DFT results

crystal & space group & theory & atomic volume [Å3/atom] \\
\hline
LiTaIrAl & F$\bar{4}$3m & PBEsol & 14.2 \\